Calculated properties

r2SCAN gives the (0001) surface plane of hexagonal TbH3O3 (P63/m) (8.8 Å film) a surface energy of 0.5 J/m².